With evGW0@r2SCAN, we obtain for Pt1 S6 Sn2 (R-3, #148) a calculated direct gap Eg,dir of 3.022 eV.
Calculations on a (110) slab of Bi2 F2 O1 S1 (Pmc21, #26) (3.4 Å film) with HSE yield a calculated direct gap Eg,dir of 2.920 eV.
With HISS, we obtain for a 2D sheet of Ga3 In3 S1 Se5 (Cm, #8) (2 layers) a calculated direct gap Eg,dir of 2.474 eV.
Calculations on a (110)-oriented slab of Ba1 In1 O5 Ta1 (about 11 Å thick (on the ordered crystal's own axes), with Ra for the outermost Ba) with HSE yield a calculated direct gap Eg,dir of 4.165 eV.